{"compound": "Ge(100)-(2×1), with one H on each dimer atom versus methylated amorphous SiO2 (a model of SiOCH), with 2.8 Si-CH3 and 1.4 OH per nm²", "system": "initial uptake of bis(ethylcyclopentadienyl)ruthenium with no inhibitor, precursor pressure of 10 Pa", "method": "transition-state theory on optB88-vdW//r²SCAN+rVV10 (no better than guessing on published processes)", "remark": "r2SCAN+rVV10 missed its lab check on sticking probabilities; first steps on ideal surfaces, not a film's selectivity; one patch of a glass that a learned potential made; the slab may have a lower form; this approach missed its lab check on selectivity; uptake on SiOCH may be too high", "log10 of the ratio of the uptake rate on H-terminated Ge to that on SiOCH at 250 °C": 0.8, "log10 of the ratio of the uptake rate on H-terminated Ge to that on SiOCH at 350 °C": 0.8}